## interstitial Bi in amorphous La₂O₃, charge +2, Fermi level at mid-gap, mean over cells' lowest sites
r²SCAN+rVV10 on r²SCAN geometries results
remark: not checked against measurements; a learned potential made the glass; an electronic state is unsure; the glass settled further in some cells
E_sol (ref. bulk Bi): 0.17 eV
solution energy relative to a free Bi atom: -2.38 eV

## ordered Hf₀.₅Zr₀.₅O₂ [P2₁, no. 4], Li incorporated on the Hf sublattice, an ordered alloy
DD-RSH-CAM results
remark: this charge state isn't settled
nearest-neighbor Li-O distance (charge state +3): 1.85 Å
Li off-site displacement, q = +3: 0.68 Å
nearest-neighbor Li-O distance (charge state +2): 1.88 Å
Li off-site displacement, q = +2: 0.79 Å

## amorphous-phase Na₂Si₂O₅, reaction Na-O + NH3 → Na-NH2 + H-O of one molecule with one Na-O bond, at one 2.33 Å bond picked as typical, with the attacked Na bonded to 5 O, and the leaving O to 1 Si and 3 Na at angles of 94°, 101° and 113° to the bond, in the product
r²SCAN+rVV10 results
remark: a learned potential made the glass; other bonds change too; the attacked bond doesn't fully break
Bader atomic charge Q of the attacked sodium centre: 0.86 e
net Bader charge on the departing O: -1.48 e
AIM charge on the nitrogen atom from the reactant molecule: -1.40 e
Bader charge on the transferred H atom: 0.64 e

## Si(111) with a single hydrogen atom chemisorbed on each first-layer silicon atom, etch step (*Si)2SiBr2 + HBr(g) → (*Si)SiBr3 + *SiH (HBr breaking the Si-Si back bond; once the site has reacted with 1 HBr), 1.15 nm² cell
r²SCAN+rVV10 results
remark: other bonds change too
zero-point vibrational energy (ZPVE) correction to the barrier height from the adsorbed state: -0.07 eV
zero-point vibrational energy (ZPVE) contribution to the transition state energy relative to isolated reactants: -0.04 eV
ZPE correction to ΔE_rxn (product relative to separated reactants): 0.02 eV

## hydroxylated α-cristobalite SiO₂(101) (single silanols, 4.9 OH/nm²), reaction O-H* + SiCl4 + NH3 → O-SiCl3* + NH3·HCl (first ligand exchange), 1.63 nm² cell
HSE06-D3(BJ)//r²SCAN+rVV10 with a ωB97M-V cluster correction results
remark: r2SCAN+rVV10 missed its lab check on barriers
Ea (from the adsorbed state): 0.38 eV
transition-state energy relative to the separated reactants: -0.80 eV
transition-state energy relative to the adsorbed products: 1.42 eV

## amorphous HfO₂ on single-layer WSe₂, W atom (bonded to 5 Se at 2.49 to 2.53 Å and 2 W at 3.08 Å; 2.5 Å from the defect's centre; 3.2 Å into the monolayer WSe2 from the other interface) at a Se vacancy (charge 0; 1.6 Å into the monolayer WSe2 from the interface) in a stack
HSE06 ΔSCF on HSE06+D3(BJ) geometries results
remark: atoms' shifts narrowly missed their lab check; one small model of the interface
W 4f core-level shift relative to the same atom in the defect-free structure: 0.04 eV

## amorphous multicomponent oxide with In, Ga and Zn cations in a mole ratio of 1:4:1, Ga atom (with a share of the trapped electrons; neighbours O at 1.85, 1.91 and 2.02 Å; nearest metal In at 2.67 Å; 1.52 Å from the defect) at an O vacancy (charge 0; the missing O was bonded to 1 In, 1 Ga and 1 Zn; nearest metals Ga at 1.5 Å, In at 1.6 Å, Zn at 2.2 Å, Ga at 3.3 Å and Ga at 3.6 Å)
r²SCAN results
remark: not checked against measurements; a learned potential made the glass; with the core hole its sign may differ
Ga 1s XPS binding energy shift (initial-state approximation) referenced to the mean of all Ga sites in the defect-free film: 0.57 eV
Ga 1s BE shift (initial state only, same atom, defective minus pristine): 0.52 eV

## zinc blende ZnSe, interstitial H atom, net spin 0 μB at charge +1 and 1 μB at charge 0
HISS results
remark: a lower electronic state was found; one charge is never the lowest (negative U); one vibration describes it poorly; from an extrapolated curve; such values missed their lab check
dimensionless Huang–Rhys coupling constant S for the defect relaxing in charge state 0 from its charge +1 geometry: 48

## an O vacancy near the interface of Al2O3 on As-terminated GaAs(001), 4.7 Å into the amorphous Al2O3 from interface 1, the upper As-terminated (001) face of GaAs against Al2O3, at a site bonded to 2 Al
r²SCAN results
remark: one site in one model; one charge is only metastable; a lower structure may be missing; the same calculation in HSE06 missed its lab check
ε(+2/+1) − E_VBM, GaAs: -0.50 eV
ε(+2/0) − E_VBM, GaAs: -0.83 eV

## bare GaN(10-10), ordered monolayer of the carboxylic acid C3H6O2 (R-COOH → RCOO* + H*, R = ethyl, H* on a surface anion), 3.04 molecules per nm², 1 per cell
rev-vdW-DF2 results
average number of molecule–surface bonds: 2 per molecule
avg. bond length, adsorbate O to substrate Ga: 1.99 Å

## an N vacancy with added Cl near the interface of Si3N4 on Si(001), 0.1 Å into the Si from interface 1
HSE results
remark: one site in one model; the defect moves or rebonds away from this site
net spin magnetic moment in charge state 0: 0.00 Bohr magnetons
minimum bond length at the Cl atom (Cl–Si bond), charge state 0: 2.097 Å
intrinsic atomic orbital (IAO) partial charge of Cl in charge state 0: -0.27 e

## bare Co(0001) surface, surface Co atom (bonded to H and 9 Co, and to C of the adsorbate; level with the adsorbate-free surface's top heavy atom; one of 2 alike) beside intact adsorbed (benzene)(1,3-cyclohexadiene)ruthenium, coverage 1.19 per nm²
PBEsol ΔSCF on r²SCAN+rVV10 geometries results
remark: its lab check passed, but had no case like this; partly dissociated, with a bond stretched by over 18%; its calibration, in a metal, may not carry over; about the mean of a spin-split line
Co 2p3/2 BE (vs. EF, one-point calibration to experiment): 778.24 eV

## 1.56 at.% Cd-substituted Ge (Fd-3m, impurity density 6.8×10²⁰ cm⁻³), periodic array of neutral dopants, at the undoped r2SCAN lattice, no spin-orbit coupling, conduction band edge taken at L
r²SCAN results
remark: not checked against measurements
ΔE on doping of the lowest split VBM level: -0.655 eV
spectral weight in the lowest-energy level arising from valence band edge splitting: 18 %
doping-induced shift of the second-lowest VBM-derived level: 0.275 eV
spectral weight of the second-lowest VBM-derived level: 80 %

## aqueous [Sn(C2H9N2)(OH)(H2O)2]²⁺, seesaw, singlet, ligand bound by 1 amine N, protonated at amine N; ligand, in any protonation state: ethylenediamine
ωB97M-V/SMD//B3LYP-D4 with 12 explicit outer waters results
sum of IAO charges on the outer-shell water molecules: 0.30 e

## C [Fd-3m], Mg on C's site next to S on C's site, charge 0, atom: Mg with 9 C at 1.80 to 2.29 Å and 1 S at 2.15 Å, part of the defect
r²SCAN ΔSCF results
remark: such values missed their lab check, which had only other elements; one k-point can split like atoms by about 0.3 eV; the frozen core may make Mg's shifts 10 to 20% too large
Mg 2p binding energy minus that of magnesium substituting for carbon in charge state -2: 3.60 eV
initial-state contribution to the Mg 2p core-level shift relative to substitutional Mg on the C site in charge state -2: 3.49 eV
final-state component of the Mg 2p CLS (vs. Mg_C with q = -2): 0.11 eV

## hydroxylated monoclinic HfO2(001), with 7.6 bridging OH per nm², N atom (in C2H6HfN; bonded to 2 C and Hf) of the adsorbed product of the step O-H* + (O)2Hf(NMe2)2* → (O)3Hf(NMe2)* + HNMe2 (earlier: Hf(NMe2)4 binds at O-H and loses NMe2 as HNMe2, then the grafted group loses NMe2 as HNMe2 to another O-H), coverage 0.95 per nm²
PBEsol ΔSCF on r²SCAN+rVV10 geometries results
remark: its lab check passed, but had no case like this; the product may have lower forms
EB(N 1s) (adsorbate-free surface E_vac = 0, calibrated to one experimental line): 402.48 eV

## In-Ga-O in the amorphous phase (In:Ga at. ratio 1:2), O atom (bonded to 1 In and 2 Ga; 3.62 Å from the defect) at interstitial H (charge -1; as H on metal; nearest metals Ga at 1.8 Å, In at 2.0 Å, In at 2.1 Å, Ga at 3.0 Å and Ga at 3.6 Å)
LAK on r²SCAN geometries results
remark: such values missed their lab check; a learned potential made the glass; usually not the lowest form at this charge
¹⁷O quadrupole coupling C_Q (eQV_zz/h): 4.82 MHz

## 2H-MoS2 (P63/mmc) with P on 1.56% of the S sites (5.8×10²⁰ cm⁻³), bulk layered crystal, periodic array of neutral dopants, at the undoped r2SCAN+rVV10 lattice, no spin-orbit coupling
LAK on r²SCAN+rVV10 geometries results
remark: the same calculation in HSE06 missed its lab check
computed shift in bandgap energy from the undoped to the doped crystal (host-like band edges): -0.053 eV

## hexagonal VN (vanadium(III) nitride) [P6̄m2, no. 187], vacancy-mediated Mn diffusion, on V's site, paired with a vacancy of V, rich limits set by the pure elements or spontaneous vacancies, ignoring other compounds
PBEsol on r²SCAN geometries results
remark: the same calculation in r2SCAN missed its lab check; diffusion in real samples may be far faster
activation energy for diffusion including vacancy formation in the vanadium-rich limit: 7.34 eV
activation energy for diffusion including vacancy formation in the nitrogen-rich limit: 4.58 eV

## In-Ga-O in the amorphous phase (In:Ga at. ratio 3:1), O atom (bonded to 3 In at 2.06 to 2.09 Å) (the lower in coupling of 2 such), defect-free, quenched sample 7
r²SCAN with semicore states results
remark: such values missed their lab check; a learned potential made the glass
¹⁷O quadrupole coupling C_Q (eQV_zz/h): 3.63 MHz

## gaseous diiodosilane (SiH2I2), I atom (bonded to Si; one of 2 alike), isolated molecule
all-electron r²SCAN ΔSCF on r²SCAN+rVV10 geometries results
ΔBE(I 3d5/2) vs. I bonded to H in HI(g): -0.85 eV

## Ge(111), with one H on each top Ge atom, etch step (*Ge)GeF3 + HCl(g) → *GeH + GeClF3(g) (HCl breaking the last Ge-Ge back bond; once the site has reacted with 2 HF), 1.25 nm² cell
r²SCAN+rVV10 results
remark: this method missed its lab check on barriers; may include the relief of strain in an etched pit
transition-state energy relative to the adsorbed products: 1.76 eV

## otherwise H-covered (0001̄) surface of 4H-SiC, reaction H2O(g) → OH* + H* (dissociative adsorption) at two neighbouring top atoms (bare C and bare C), 0.98 nm² cell
HSE06-D3(BJ)//r²SCAN+rVV10 results
remark: r2SCAN+rVV10 missed its lab check on barriers; a lower path may exist; a spin crossing wasn't calculated
activation barrier from the adsorbed state: 0.83 eV
transition-state energy relative to the separated reactants: 0.52 eV
reverse barrier: 3.36 eV

## overall reaction 5 Ti[CH₃CH(CH₃)O]4(g) + 3 SiCl₄(g) → Ti₅Si₃(s) + 20 CH₃C(CH₃)O(g) + 4 H₂(g) + 12 HCl(g)
ωB97M-V with measured sublimation enthalpies and rev-vdW-DF2's formation energy of the solid results
remark: this method missed its lab check
reaction enthalpy at 298 K: 32.99 eV

## trigonal Ni₂Al₃ [P3̄m1, no. 164], Mo incorporated on the Ni sublattice
r²SCAN results
remark: not checked against measurements
dissolution energy of Mo with elemental bulk Mo and Ni as reference states: 3.34 eV

## cubic OsSi (osmium monosilicide) [Pm3̄m, no. 221], freestanding NW (wire axis ∥ [100], D = 0.81 nm), 12 atoms per repeat, as Os6Si6
r²SCAN results
remark: this method missed its lab check on elements' work functions; magnetic here, unlike the bulk, perhaps spuriously
work function Φ: 4.60 eV

## F-covered W(100) at a coverage of 30.0 F atoms/nm², starting from the clean surface, 0.80 nm² cell
r²SCAN+rVV10 results
remark: a rebuilt layer, which a real surface needn't reach; from a provisional projection; r2SCAN+rVV10's magnetism here may be an artefact
pre-modification mean ICOHP of the W-W back bonds that survive, at surface W that becomes bonded to 1 added F: -2.39 eV
average back-bond ICOHP to W after surface modification (unbroken bonds, surface W with 1 added F): -2.36 eV

## TiC [Fm-3m], Ir migration by the vacancy mechanism, on Ti's site, paired with a vacancy of Ti, rich limits set by the pure elements or spontaneous vacancies, ignoring other compounds
RPBE on r²SCAN geometries results
remark: the same calculation in r2SCAN missed its lab check; diffusion in real samples may be far faster
activation energy for diffusion including vacancy formation in the titanium-rich limit: 9.65 eV
activation energy for diffusion including vacancy formation in the carbon-rich limit: 9.15 eV

## the gas-phase ligand exchange Si(OCH3)4 + Zn(C2H5)2 → Si(CH2CH3)(OCH3)3 + Zn(C2H5)(CH3O)
transition-state theory with Eckart tunneling on PBE0-D3(BJ)//ωB97X-D3(BJ) results
remark: not checked against measurements
log10 k at 100 °C (high-pressure limit, k in cm³ molecule⁻¹ s⁻¹): -28.2
log10 k at 200 °C (high-pressure limit, k in cm³ molecule⁻¹ s⁻¹): -25.8
log10 k at 300 °C (high-pressure limit, k in cm³ molecule⁻¹ s⁻¹): -24.1
log10 k at 400 °C (high-pressure limit, k in cm³ molecule⁻¹ s⁻¹): -22.9

## gas-phase dissociative ionization e⁻ + AsMe2(OtBu) → AsMe(OtBu)⁺ + CH3 + 2 e⁻
B2GP-PLYP-D3(BJ)//ωB97X-D3(BJ) results
remark: not checked against measurements
reaction threshold energy from thermochemistry at 0 K: 9.56 eV

## In-Zn-O in the amorphous phase (In:Zn at. ratio 1:1), Zn atom (bonded to 4 O; 3.36 Å from the defect) at an O vacancy holding two H (charge +2; as one H on metal and a hydroxyl; the missing O was bonded to 3 In; nearest metals In at 1.9 Å, In at 2.3 Å, In at 2.7 Å, Zn at 3.3 Å and Zn at 3.4 Å)
r²SCAN results
remark: such values missed their lab check; a learned potential made the glass; includes a lasting rearrangement of the glass
⁶⁷Zn NQCC (C_Q): 22.5 MHz
quadrupolar asymmetry: 0.65

## amorphous Ga-Zn oxide (Ga:Zn = 1:1), O atom (bonded to 4 Zn; 3.58 Å from the defect) at an O vacancy (charge +2; the missing O was bonded to 1 Ga and 2 Zn; nearest metals Ga at 2.3 Å, Zn at 2.4 Å, Zn at 2.9 Å, Ga at 2.9 Å and Ga at 3.1 Å)
r²SCAN results
remark: not checked against measurements; a learned potential made the glass; without the cell's charged background, about 0.2 eV higher per unit of positive charge; with the core hole its sign may differ
O 1s XPS binding energy shift (initial-state approximation) referenced to the mean of all O sites in the defect-free film: 0.75 eV
O 1s BE shift (initial state only, same atom, defective minus pristine): 0.33 eV